DFT results

At the PET-MAD-S 1.6 (machine-learned potential) level, AgHg2LuSe2S2 in Cm, #8 shows a bulk modulus of 36 GPa.
At the r2SCAN level, ScZrMn4 in F-43m (remark: doubtful: the cells may be in different spin or electronic states, so their differences needn't come from the stated change) shows a bulk modulus of 81 GPa.
At the PET-OMat-S (machine-learned potential) level, ordered ZnS0.6Te0.4 in Imm2, #44 shows a bulk modulus of 53 GPa.
According to PET-OMat-S (machine-learned potential), Ti2TaVC2 in Cm, #8 has a bulk modulus of 173 GPa.
At the PBEsol level, Mo2IrRh in I4/mmm, #139 shows a bulk modulus of 319 GPa.
At the PBEsol level, TaAs in I41md, #109 (at 8 GPa) shows a bulk modulus of 225 GPa.
According to PET-OMAD-S (machine-learned potential), NiPdAg2O4 in P2/m has a bulk modulus of 130 GPa.
According to r2SCAN, MnCoGa in I4mm, #107 has a bulk modulus of 156 GPa.
At the PET-OMAD-S (machine-learned potential) level, Ba2SrSeO6 in Fm-3m, #225 shows a bulk modulus of 113 GPa.
At the SevenNet-l3i5 (machine-learned potential) level, CaInMnF6 in P312, #149 (remark: doubtful: it relaxed to a cell whose proportions differ from the given one's by over 8%) shows a bulk modulus of 52 GPa.
According to PET-OMAD-S+D3(BJ) (machine-learned potential), In4Se3S in Cm has a bulk modulus of 35 GPa.
At the GFN1-xTB (tight binding) level, ordered GaP0.5As0.25Sb0.25 in Pmm2, #25 shows a bulk modulus of 63 GPa.
At the HSE06 level, ScNbCr4 in F-43m shows a bulk modulus of 216 GPa.
According to GAM, SrLaPd2 in P4/mmm, #123 has a bulk modulus of 40 GPa.
At the PET-OMAD-S (machine-learned potential) level, ordered Al0.5Ga1.5Se3 in P1, #1 shows a bulk modulus of 31 GPa.
At the HSE06 level, Al3GaN2P2 in Cmm2 shows a bulk modulus of 129 GPa.
According to PET-OMAD-S (machine-learned potential), RhZnSn in F-43m has a bulk modulus of 110 GPa.
According to PBEsol, MgZn2SSe2 in I-4m2 has a bulk modulus of 63 GPa.
According to PET-OMat-S (machine-learned potential), TaNbSiC3 in P3m1, #156 has a bulk modulus of 187 GPa.
According to PBEsol, ordered Sr0.5Ca0.5In2O4 in F-43m, #216 has a bulk modulus of 127 GPa.
At the MACE-MPA-0 (machine-learned potential) level, YBiO2Se in Cmcm shows a bulk modulus of 75 GPa.
At the PBEsol level, YCdCu in I4mm, #107 shows a bulk modulus of 75 GPa.
At the SevenNet-l3i5 (machine-learned potential) level, Be2GeSiAs4 in I-4 shows a bulk modulus of 79 GPa.
At the PET-OMAD-S (machine-learned potential) level, Al7P2AsSb4 in R3m, #160 shows a bulk modulus of 59 GPa.
According to HSE06, Ba2AgCuSb2 in P-6m2 has a bulk modulus of 43 GPa.
According to HSE06, BaPdGaSi2 in I4mm has a bulk modulus of 74 GPa.
At the MACE-MPA-0 (machine-learned potential) level, HfV5C3N3 in P3m1, #156 shows a bulk modulus of 271 GPa.
At the PBEsol level, CsCu4P3 in R-3m, #166 shows a bulk modulus of 70 GPa.
At the SevenNet-l3i5+D3(BJ) (machine-learned potential) level, GdSeF in P4/nmm shows a bulk modulus of 101 GPa.
At the HSE06 level, BeHgMg2S4 in R3m, #160 shows a bulk modulus of 64 GPa.
According to HSE12s, CaSc2Ni3 in P4/mmm, #123 has a bulk modulus of 76 GPa.
At the PBEsol level, B5P3AsSb in R3m, #160 shows a bulk modulus of 146 GPa.